Simulation summary

CdZnSn (space group P63mc, hexagonal) / r2SCAN meta-GGA / near-Fermi-level density of states (DOS, window half-width ≈ 0.2 eV) 0.370 states/eV per atom / orientationally averaged unscreened plasma frequency 6.847 eV / in-plane Drude plasma frequency 6.967 eV / Drude ħω_p (c-axis component) 6.600 eV / bulk resistivity × MFP, directional mean 11.67 10⁻¹⁶ Ω m² / resistivity–mean free path product in the basal plane 11.45 10⁻¹⁶ Ω m²
AgAlSnTe4 (space group I-4, tetragonal) / PET-OMat-S+D3(BJ) (machine-learned potential) (remark: without LO-TO splitting) / highest phonon wavenumber at q = 0 (without LO–TO splitting) 312 1/cm
TiTaCu (space group P4/nmm, tetragonal) / optPBE-vdW / calculated energy band gap 0.00 eV
MgCu2GeSe4 (space group I-42m) / DFT-LDA / formation energy -0.47 eV/atom